Simulation summary

TiTcFeSb (F-43m), recoil-free γ-ray resonance absorption by iron-57 by r²SCAN => isomer shift against α-iron (Fe) 0.50 mm/s, quadrupole splitting (Fe) 0.00 mm/s
LaFeCoB2 (I-4m2), 57Fe Mössbauer spectrum by r²SCAN => isomer shift against α-iron (Fe) -0.18 mm/s, quadrupole splitting (Fe) 0.94 mm/s, field gradient Vzz (Fe) 5.63 ×10²¹ V/m², field gradient's asymmetry (Fe) 0.00
Li4FeO(PO4)2 (C2/m), recoil-free γ-ray resonance absorption by iron-57 by r²SCAN => isomer shift against α-iron (Fe) 0.10 mm/s, quadrupole splitting (Fe) 0.49 mm/s, field gradient Vzz (Fe) 2.65 ×10²¹ V/m², field gradient's asymmetry (Fe) 0.87, spin moment in atomic sphere (Fe) 3.15 μB
HfTiFe2 (P4/mmm), recoil-free γ-ray resonance absorption by iron-57 by r²SCAN => isomer shift against α-iron (Fe) -0.21 mm/s, quadrupole splitting (Fe) -0.01 mm/s
C12H11ClFeO (P21), recoil-free γ-ray resonance absorption by iron-57 by r²SCAN+rVV10 => isomer shift against α-iron (Fe) 0.39 mm/s, quadrupole splitting (Fe) 1.79 mm/s, field gradient Vzz (Fe) 10.6 ×10²¹ V/m², field gradient's asymmetry (Fe) 0.26
WFeSn (F-43m), recoil-free γ-ray resonance absorption by iron-57 by r²SCAN => isomer shift against α-iron (Fe) -0.15 mm/s, quadrupole splitting (Fe) 0.00 mm/s
CsLaFeZr6Cl18 (P-31c), recoil-free γ-ray resonance absorption by iron-57 by r²SCAN+rVV10 => isomer shift against α-iron (Fe) -1.09 mm/s, quadrupole splitting (Fe) -0.01 mm/s, field gradient Vzz (Fe) -0.082 ×10²¹ V/m², field gradient's asymmetry (Fe) 0.00
C8H12Ag2FeN4O2S2 (P21/c), recoil-free γ-ray resonance absorption by iron-57 by r²SCAN+rVV10 => isomer shift against α-iron (Fe) 0.42 mm/s, quadrupole splitting (Fe) 1.07 mm/s, field gradient Vzz (Fe) 6.41 ×10²¹ V/m², field gradient's asymmetry (Fe) 0.18
Ti8FeNi3 (P4/mmm), recoil-free γ-ray resonance absorption by iron-57 by r²SCAN => isomer shift against α-iron (Fe) -0.25 mm/s, quadrupole splitting (Fe) -0.08 mm/s, field gradient Vzz (Fe) -0.51 ×10²¹ V/m², field gradient's asymmetry (Fe) 0.00
MoFeGe (F-43m), 57Fe Mössbauer spectrum by r²SCAN => isomer shift against α-iron (Fe) -0.22 mm/s, quadrupole splitting (Fe) 0.00 mm/s
Ac4Ni3FeO12 (P-1), 57Fe Mössbauer spectrum by r²SCAN => isomer shift against α-iron (Fe) 0.19 mm/s, quadrupole splitting (Fe) 0.06 mm/s, spin moment in atomic sphere (Fe) 3.41 μB
Fe2Si3 (P-3m1), 57Fe Mössbauer spectrum by r²SCAN => isomer shift against α-iron (Fe) 0.06 mm/s, quadrupole splitting (Fe) 0.12 mm/s, field gradient Vzz (Fe) 0.73 ×10²¹ V/m², field gradient's asymmetry (Fe) 0.00
Rb2NaFeOF5 (I4mm), recoil-free γ-ray resonance absorption by iron-57 by r²SCAN => isomer shift against α-iron (Fe) 0.20 mm/s, quadrupole splitting (Fe) -0.04 mm/s, field gradient Vzz (Fe) -0.25 ×10²¹ V/m², field gradient's asymmetry (Fe) 0.07, spin moment in atomic sphere (Fe) 2.91 μB
Ca2Fe2C3 (C2/m), recoil-free γ-ray resonance absorption by iron-57 by r²SCAN => isomer shift against α-iron (Fe) -0.34 mm/s, quadrupole splitting (Fe) -0.59 mm/s, field gradient Vzz (Fe) -3.36 ×10²¹ V/m², field gradient's asymmetry (Fe) 0.55
C25H30Cl2FeN6O8 (P1), recoil-free γ-ray resonance absorption by iron-57 by r²SCAN+rVV10 => isomer shift against α-iron (Fe) 0.27 mm/s, quadrupole splitting (Fe) 0.36 mm/s, field gradient Vzz (Fe) 1.94 ×10²¹ V/m², field gradient's asymmetry (Fe) 0.83